First-principles data

Calculations on the reaction HCl(g) → HCl(surface, split or whole) on hydroxylated (0001) surface of wurtzite ZnO, bearing 5.6 bridging OH per nm², after uptake of 7.4 HCl per nm² (1.08 nm² cell) with r2SCAN+rVV10 (remark: not checked against measurements; a rebuilt layer, which a real surface needn't reach; the polar slab has an unscreened field) yield a mean reaction energy (from zero up to this coverage) of -1.66 eV and a mean reaction energy (from 5.6 per nm² up to this coverage) of -0.53 eV.
Calculations on SiIN(C(CH3)(NCH3))(CH3) adsorbed on Co/Si-terminated CoSi(100) with rev-vdW-DF2 (remark: an adsorbate has partly split; close to its periodic image, so may depend on the cell's size) yield a C-C bond length within the adsorbate of 1.51 Å, a N-Si bond length within the adsorbate of 1.79 Å and a Si-I bond length within the adsorbate of 2.96 Å.
Calculations on polar orthorhombic Hf$_{0.5}$Zr$_{0.5}$O$_{2}$ (S.G. 29, Pca21), 1.56% O site vacancies, uncompensated ((001) film at +2% biaxial strain, one quasi-random Hf16Zr16O63 cell, single domain, axis 1 the long one and 3 along the polarization as counted from fluorite) with PBEsol (remark: not checked against measurements) yield a piezoelectric constant e33 of -2.23 C/m², a piezoelectric constant e31 of -2.63 C/m², a piezoelectric constant e32 of -1.87 C/m², a piezoelectric constant e15 of -0.52 C/m² and a piezoelectric constant e24 of 0.55 C/m².
With transition-state theory on HSE06-D3(BJ)//r2SCAN+rVV10, we obtain for the reaction O-H* + Hf(NMe2)4 → O-Hf(NMe2)3* + HNMe2 (Hf(NMe2)4 = tetrakis(dimethylamido)hafnium) at a full inhibitor layer of pyridine (bound by pyridine + H* → C5H6N*; 1.4 per nm²) on amorphous TiO2 with 4.1 OH per nm² (1.46 nm² cell, gas at 10 Pa) (remark: not checked against measurements; includes a rearrangement of the surface; one patch of a glass that a learned potential made; the reference layer relaxed to a lower form; with estimated vibrations) a Arrhenius activation energy of desorption of the gaseous product (250 °C) of 0.63 eV and a log10 of the rate constant of desorption of the gaseous product in s⁻¹ (250 °C) of 12.0.
With r2SCAN-D4//ωB97X-D3(BJ), we obtain for the gas-phase dissociative electron attachment e⁻ + CF3CH2CHF2 → CF3CH2⁻ + CHF2 (parent molecule: 1,1,1,3,3-pentafluoropropane) (remark: not checked against measurements) a thermochemical threshold energy at 0 K of 2.37 eV.
Calculations on the reaction O-H* + Ru(tmm)(CO)3 → O-Ru(CO)3(tmm·H)* (Ru(tmm)(CO)3 = tricarbonyl(trimethylenemethane)ruthenium) at a full inhibitor layer of acetic acid (bound by AcOH + OH* → C2H3O2* + H2O; 3.9 per nm²), less one molecule per cell, on amorphous Ta$_{2}$O$_{5}$ surface with an OH density of 4.7 nm⁻² (1.27 nm² cell, gas at 10 Pa) with transition-state theory on optB88-vdW//r2SCAN+rVV10 (remark: not checked against measurements; one patch of a glass that a learned potential made; the product can fall back, so it assumes a further step that takes 1 s; the slab has a lower form; with estimated vibrations) yield a log10 of the net rate per site in s⁻¹, ignoring competing reactions (150 °C) of -5.0, a log10 of the net rate per site in s⁻¹, ignoring competing reactions (250 °C) of -5.3 and a log10 of the net rate per site in s⁻¹, ignoring competing reactions (350 °C) of -6.7.
Calculations on the gas-phase dissociation WCl5(NCO)⁺ → WCl5 + NCO⁺ with ωB97M-V//ωB97X-D3(BJ) (remark: not checked against measurements; far from the other functionals) yield a dissociation energy at 0 K of 4.01 eV.
Calculations on diamond (Fd-3m) with N on 1.56% of the C sites (2.8×10²¹ cm⁻³) (periodic array of neutral dopants, at the undoped r2SCAN lattice, site symmetry 3m, no spin-orbit coupling) with LAK on r2SCAN geometries (remark: not checked against measurements) yield a computed band gap of the undoped host of 4.748 eV.
With r2SCAN+rVV10, we obtain for the reaction thiophene → C4H3S* + H* (by C-H scission, with the H going to the surface's N) on clean TiN (100) facet (1.16 nm² cell) (remark: its electronic state is in doubt) a H-N distance at the transition state (a bond that the reaction forms) of 1.29 Å, a C-H distance at the transition state (a bond that the reaction breaks) of 1.43 Å and a lower bound on the transition state's imaginary frequency of 1231 cm-1.
Calculations on one He atom captured by the Al monovacancy in copper dialuminide (CuAl$_{2}$) (I4/mcm, #140) (He next to 9 Al and 4 Cu, including the vacancy's formation, He taken from He gas, removed Al referred to the pure element) with RPBE on rescaled r2SCAN geometries (remark: not checked against measurements) yield a solution energy (without zero-point energy) of 2.20 eV and a solution energy (with zero-point energy from r2SCAN) of 2.27 eV.
Calculations on oxygen vacancy (V_O) in amorphous indium gallium oxide with In:Ga = 1:2 (180-atom sample no. 6, Fermi level at the conduction band minimum, against ½O2) with HSE06 (relaxed in HSE06) (remark: a learned potential made the glass; not checked against measurements) yield a formation energy at the most stable site (charge +2) of 2.62 eV and a formation energy at the most stable site (charge 0) of 2.60 eV.
With optB88-vdW//rev-vdW-DF2, we obtain for MoF$_{3}$* → MoF$_{2}$* + F* on Mo(321) (remark: the same calculation in rev-vdW-DF2 missed its lab check) an activation barrier from the adsorbed reactant of 0.10 eV.
Calculations on SiMeCl3 adsorbed on Si(100)-(2×1), with one Cl on each dimer atom (coverage 0.85 per nm², intact) with RPBE-D3//r2SCAN+rVV10 (remark: not checked against measurements) yield an adsorption energy (negative if bound) of -0.28 eV.
With ωB97M-V/SMD//B3LYP-D4, we obtain for the second transition state in the aqueous oxidation of the Si-Sn bond of Si(OH)3-SnH3 (a cluster model of SiGeSn) by HO2⁻ (3 further explicit waters, etchant at 1 mol/L, multistep oxidation; at this point: Sn-O forms, Si-Sn breaks, O-O breaks and H transfer) a Si-Sn Wiberg bond order (bond to the leaving group) of 0.53, an intrinsic atomic orbital charge on the central Si of 1.68 e and an intrinsic atomic orbital charge on the leaving Sn of 0.17 e.
Calculations on CoCp(CO)2 adsorbed on dried amorphous SiO2, with strained, exposed Si and 1.4 free OH per nm² (coverage 0.69 per nm², intact) with ωB97M-V//r2SCAN+rVV10 (remark: the same calculation in r2SCAN+rVV10 missed its lab check; one small patch, and a learned potential made the glass; the surface is metastable, as it has a lower form; at best metastable, as a reacted form is lower in r2SCAN+rVV10) yield an adsorption energy (negative if bound) of -0.86 eV.
Calculations on K adatom on freestanding monolayer 1T-PtS$_{2}$ with r2SCAN+rVV10 + spin-orbit coupling (remark: such values missed their lab check) yield a transition level above valence band (+1/0) of 1.56 eV, a transition level below conduction band (+1/0) of 0.46 eV, a transition level relative to the vacuum level (+1/0) of -5.04 eV, a transition level above valence band (0/-1) of 2.38 eV, a transition level below conduction band (0/-1) of -0.37 eV and a transition level relative to the vacuum level (0/-1) of -4.21 eV.
Calculations on the reaction [C4H9S]* + Hf(NMe2)4 → NMe2* + [C4H9S]Hf(NMe2)3 (Hf(NMe2)4 = tetrakis(dimethylamido)hafnium) at a full inhibitor layer of butanethiol (bound by BuSH → C4H9S* + ½ H2; 5.6 per nm²), less one molecule per cell, on bare Cu(110) (1.08 nm² cell, gas at 10 Pa) with transition-state theory on optB88-vdW//r2SCAN+rVV10 (remark: not checked against measurements; a higher saddle may lie on the way; a surface atom is drawn up, over an unknown barrier; an inhibitor lifts off the surface, over an unknown barrier; from a constrained structure, not a true saddle; the true top may be higher; with estimated vibrations) yield a log10 of the rate constant of the reaction from the adsorbed state in s⁻¹ (250 °C) of -11.3.
With RPBE-D3//r2SCAN+rVV10, we obtain for SiMe3(NMe2) adsorbed on bare amorphous InGaZnO4 (coverage 0.86 per nm², intact) (remark: not checked against measurements; one small patch, and a learned potential made the glass) an adsorption energy (negative if bound) of -1.81 eV.
Calculations on an O atom (bonded to 1 In and 3 Zn; 2.84 Å from the defect) at interstitial H (charge -1; as a hydroxyl; nearest metals Ga at 2.5 Å, Zn at 2.6 Å, Zn at 2.6 Å, In at 2.6 Å and Zn at 2.7 Å) in In-Ga-Zn oxide (amorphous, 1:1:4 metal atomic ratio) with LAK on r2SCAN geometries (remark: such values missed their lab check; a learned potential made the glass; it may ionize in a larger cell; metals trap two of the electrons, and in HSE06 such forms are almost never as stable as charge +1) yield a quadrupole coupling C_Q of ¹⁷O of 0.90 MHz.
Calculations on a free-standing (011) film of 12 cation layers cut from polar orthorhombic (Pca21) HfO2 (polar axis c, bare) with r2SCAN+rVV10 (remark: not checked against measurements; it may have no barrier to the lower form; only metastable) yield a mean bond length in cation layer 1 (counted from the polarization's positive face) of 2.036 Å, a mean bond length in cation layer 2 (counted from the polarization's positive face) of 2.119 Å, a mean bond length in cation layer 3 (counted from the polarization's positive face) of 2.111 Å, a mean bond length in cation layer 4 (counted from the polarization's positive face) of 2.140 Å, a mean bond length in cation layer 5 (counted from the polarization's positive face) of 2.116 Å and a mean bond length in cation layer 6 (counted from the polarization's positive face) of 2.118 Å.
Calculations on acid hydrolysis of the Si–O bond in SiF$_{3}$-OGe(OH)$_{3}$ (a cluster model of SiGe oxide) with aqueous H$_{3}$O⁺ (3 further explicit waters, etchant at 1 mol/L, associative path) with ωB97M-V/SMD//B3LYP-D4 (remark: this method missed its lab check; probably too high, as the hydronium must stay beside the bond) yield an electronic energy of the reactant complex relative to the separated reactants of -39.0 kJ/mol, an electronic energy of the first transition state relative to the separated reactants (Si-O forms) of -33.6 kJ/mol, an electronic energy of the first intermediate relative to the separated reactants (adduct) of -42.6 kJ/mol, an electronic energy of the second transition state relative to the separated reactants (H transfer) of -18.7 kJ/mol, an electronic energy of the second intermediate relative to the separated reactants (adduct) of -35.8 kJ/mol and an electronic energy of the third transition state relative to the separated reactants (H transfer) of -27.7 kJ/mol.
With r2SCAN+rVV10//rev-vdW-DF2, we obtain for adsorbed cyclo[CH(SiCl$_{2}$)CHCHCHCH] on the Si-terminated Mo$_{3}$Si(110) surface (remark: the same calculation in rev-vdW-DF2 missed its lab check) a formation energy (against HCl(g), SiH4(g), CH4(g) and H2(g)) of 2.82 eV.
Calculations on the reaction SiMe3(NMe2) → SiMe3* + NMe2* (SiMe3(NMe2) = (dimethylamino)trimethylsilane) on amorphous Al$_{2}$O$_{3}$ surface with an OH density of 7.2 nm⁻² (1.11 nm² cell, gas at 10 Pa) with transition-state theory on optB88-vdW//r2SCAN+rVV10 (remark: r2SCAN+rVV10 missed its lab check on sticking probabilities; one patch of a glass that a learned potential made; the slab has a lower form; with estimated vibrations) yield a log10 of the rate constant of the reaction from the adsorbed state in s⁻¹ (250 °C) of 0.4.
Calculations on a surface O atom (bonded to H and 2 Sn; donating an H bond to O; 0.7 Å below the surface's top heavy atom; one of 6 alike) of hydroxylated rutile SnO2(110), with 4.7 terminal OH and 4.7 bridging OH per nm² with PBEsol ΔSCF on r2SCAN+rVV10 geometries (remark: its lab check passed, but had no case like this) yield a core-level O 1s binding energy (from the vacuum level, calibrated to one measured line) of 537.14 eV and a core-level O 1s binding-energy shift (relative to the substrate's own line) of 1.20 eV.